The band of the Ge-Si stretch of SiH3 bonded to Ge (mixed with the motion of the slab's own bonds; one mode per cell) at the reacting site after the step SiH4(g) → SiH3* + H* (at two bonded surface atoms (bare Ge and bare Ge)) on otherwise hydrogen-covered silicon (110) face (cell area 1.3 nm²) was studied in rev-vdW-DF2 (remark: the product may have lower forms), where its d_avg of the bonds involved in the stretching mode equals 2.402 Å.
Within rev-vdW-DF2, the band of the symmetric C-H stretch of CH3 bonded to N (2 modes per cell) at the reacting site after the step N-H* + Hf(NEtMe)4 → N-Hf(NEtMe)3* + HNEtMe on (101) surface of α-cristobalite SiO2 with 4.9 NH2 groups per nm² (cell area 1.6 nm²) (remark: one of several forms of this termination; the product may have lower forms) is found to have a d_avg of the bonds involved in the stretching mode of 1.111 Å.
The band of the symmetric N-H stretch of weakly hydrogen-bonded NH2 bonded to Hf and Si (one mode per cell) at the reacting site after the step N-HfCl3* + NH3 → N-HfCl2(NH2)* + HCl (earlier: HfCl4 binds at N-H and loses Cl as HCl) on β-Si3N4(0001) with NH2 and NH coverages of 6.0 and 6.0 nm⁻² (cell area 1.5 nm²) was studied in rev-vdW-DF2 (remark: the product may have lower forms), where its d_avg of the bonds involved in the stretching mode equals 1.022 Å.
The band of the O-H stretch of hydrogen-bonded OH bonded to two Hf (the higher in wavenumber of 2 such; one mode per cell) at the reacting site after the step O-H* + MoO2Cl2 → O-MoO2Cl* + HCl on hydroxyl-terminated monoclinic HfO2(-111) with 2.3 terminal and 2.3 bridged OH per nm² (cell area 1.3 nm²) was studied in PBEsol (remark: the product may have lower forms), where its d_avg of the bonds involved in the stretching mode equals 0.983 Å.
Within PBEsol, the band of the antisymmetric C-H stretch of CH3 bonded to N (the 3rd highest in wavenumber of 3 such; 4 modes per cell) at the reacting site after the step O-H* + Hf(NEtMe)4 → O-Hf(NEtMe)3* + HNEtMe on 2×1-reconstructed (100) face of germanium with each row consisting of identically oriented OH–Ge–Ge–H dimers (cell area 1.3 nm²) (remark: the product may have lower forms) is found to have a d_avg of the bonds involved in the stretching mode of 1.112 Å.
The band of the antisymmetric Si-C stretch of CH3 bonded to Si (mixed with the rock of CH3 bonded to Si; 2 modes per cell) at the reacting site after the step O-H* + SiMe3Cl → O-SiMe3* + HCl on hydroxylated α-Al2O3(0001), with 15.3 bridging OH per nm² (1.4 nm² cell) was studied in HSE06-D3(BJ) (remark: the product may have lower forms), where its d_avg of the bonds involved in the stretching mode equals 1.879 Å.